DFT results

1. L10 IrV (P4/mmm): DFT (r2SCAN) ΘD (elastic) 413.2 K
2. magnesium cadmium zinc sulfide (MgCd₂ZnS₄) (P4̄2m): DFT (PBEsol) ΘD (elastic) 268.4 K
3. intermetallic Ti₂WAl₂ (C2/m): hybrid DFT (HSE06) ΘD (elastic) 431.7 K
4. intermetallic Nb₃VPt₈ (Immm): DFT (PBEsol) ΘD (elastic) 243.0 K
5. intermetallic Ta₂Mo₅ (C2/m), lattice fixed to that of V₂Mo₅: hybrid DFT (HSE06) ΘD (elastic) 459.4 K
6. intermetallic Ta₂Nb₃Au (Cmmm): DFT (PBEsol) ΘD (elastic) 289.8 K
7. FrLi3S2 (P-3m1): vdW-DF2 ΘD (elastic) 137.9 K
8. NiAs-type NbS (P63/mmc): AM05 ΘD (elastic) 541.1 K
9. nickel gold silver antimonide (Ni₂AuAgSb₄) (P2/m): DFT (r2SCAN) ΘD (elastic) 218.0 K
10. zirconium bismuth arsenide (Zr₃Bi₂As) (Cmcm): DFT (PBEsol) ΘD (elastic) 309.4 K
11. Sn₄PtNiFe₂Ta₄ (I4̄): DFT (PBEsol) ΘD (elastic) 332.2 K
12. In₈P₇As (Fmm2): MACE-MPA-0+D3(BJ) (machine-learned potential) ΘD (elastic) 268.2 K
13. magnesium tin hydride (MgSnH₆) (P312): DFT (r2SCAN) ΘD (elastic) 453.9 K
14. Mg₄CdS₃Te₂ (Imm2): DFT (PBEsol) ΘD (elastic) 227.6 K
15. KTl2TaSe4 (I-42m), on the lattice of RbTl2TaSe4: DFT (PBEsol) ΘD (elastic) 90.73 K
16. hafnium zirconium tungsten carbide (HfZrW₂C₄) (P2/m): DFT (PBEsol) ΘD (elastic) 609.6 K